Calculated properties

r2SCAN+rVV10 gives a single Cu adatom at a step along the close-packed direction of Cu(100) an E_step − E_terrace (adatom at the lower step edge) of -0.466 eV.